First-principles data

Task: estimate the DFT (PBEsol) result for Ta₂MoMn [Fm3̄m] (remark: without LO-TO splitting).
Answer: highest zone-center phonon 241 cm-1

Task: estimate the PET-OMat-S (machine-learned potential) result for Co₃Ni₃Ge₂Si₂ [Cm] (remark: without LO-TO splitting).
Answer: highest zone-center phonon 441 cm-1

Q: What does DFT (PBEsol) give for Ag₃Sn₅ [Pmmm] (remark: without LO-TO splitting)?
A: The highest zone-center phonon is 125 cm-1.

Q: What does DFT (PBEsol) give for NaScS₂ [R3̄m] (-1.5% uniaxial deformation along [112̄0]) (remark: without LO-TO splitting)?
A: The highest zone-center phonon is 345 cm-1.

Task: estimate the DFT-LDA result for HgPbS₂ [P4̄m2] (remark: without LO-TO splitting).
Answer: highest zone-center phonon 275 cm-1

Q: What does SevenNet-0 (machine-learned potential) give for NaZr₂Cl₆ [P3̄1m] (remark: without LO-TO splitting)?
A: The highest zone-center phonon is 254 cm-1.

Task: estimate the MACE-MPA-0 (machine-learned potential) result for V₇Ru [I4/mmm] (remark: without LO-TO splitting).
Answer: highest zone-center phonon 279 cm-1

Q: What does MACE-MPA-0 (machine-learned potential) give for SrPtGa₆ [P4/mmm] (remark: without LO-TO splitting)?
A: The highest zone-center phonon is 213 cm-1.

Task: estimate the SevenNet-0 (machine-learned potential) result for Ba₂Zn₂Sn [C2/c] (remark: without LO-TO splitting).
Answer: highest zone-center phonon 102 cm-1

Task: estimate the PET-OMat-S (machine-learned potential) result for Ir₅CoAl₄ [P4/mmm] (remark: without LO-TO splitting).
Answer: highest zone-center phonon 424 cm-1

Task: estimate the PET-OMat-S (machine-learned potential) result for RbB₃S₅ [P1] (remark: without LO-TO splitting).
Answer: highest zone-center phonon 943 cm-1

Q: What does DFT (PBEsol) give for Ti4FeZn [P4/mmm] (remark: without LO-TO splitting)?
A: The highest zone-center phonon is 339 cm-1.

Q: What does rigid-ion Morse (force field) give for SrFe₂O₄ [Imma] (remark: doubtful: it relaxed to a cell whose proportions differ from the given one's by over 8%; without LO-TO splitting)?
A: The highest zone-center phonon is 760 cm-1.

Q: What does DFT (PBEsol) give for ordered Al₀.₅Ga₀.₅N [R3̄m] (remark: without LO-TO splitting)?
A: The highest zone-center phonon is 683 cm-1.

Q: What does MACE-MPA-0 (machine-learned potential) give for Pd₅Al [Pmmn] (remark: without LO-TO splitting)?
A: The highest zone-center phonon is 216 cm-1.

Task: estimate the DFT (PBEsol) result for LaPdAs [P-6m2] (remark: without LO-TO splitting).
Answer: highest zone-center phonon 216 cm-1

Task: estimate the PET-OMat-S (machine-learned potential) result for V₇Ge [Pm3̄] (remark: without LO-TO splitting).
Answer: highest zone-center phonon 300 cm-1

Q: What does rVV10 give for C6H8Cl2N2Ni [P2/c] (at 1.5 GPa) (remark: without LO-TO splitting)?
A: The highest zone-center phonon is 3219 cm-1.

Task: estimate the r2SCAN meta-GGA result for GdAgOS [P4/nmm] (remark: without LO-TO splitting).
Answer: highest zone-center phonon 497 cm-1

Q: What does rVV10 give for C₁₂H₁₁Cl₃CoN₆ [P1̄] (remark: without LO-TO splitting)?
A: The highest zone-center phonon is 3311 cm-1.

Task: estimate the rVV10 result for C₅H₄N₂O₂ [P2₁/m] (remark: without LO-TO splitting).
Answer: highest zone-center phonon 3166 cm-1

Q: What does MACE-MPA-0 (machine-learned potential) give for NbCu₃ [I4/mmm] (remark: without LO-TO splitting)?
A: The highest zone-center phonon is 212 cm-1.

Task: estimate the MACE-MPA-0 (machine-learned potential) result for CaInCuS₃ [Cmcm] (remark: without LO-TO splitting).
Answer: highest zone-center phonon 283 cm-1

Q: What does DFT (PBEsol) give for LaCdPTe [R3̄m] (remark: without LO-TO splitting)?
A: The highest zone-center phonon is 241 cm-1.